## In2CdGeN4 (space group I-42m), neutral cadmium self-interstitial, pure-element reservoirs, 32-atom supercell
DFT-PBEsol results
formation energy: 5.55 eV

## Y2ScGa6 (space group P6/mmm), (10-10) surface, 12.7 Å film
HISS results
work function: 4.23 eV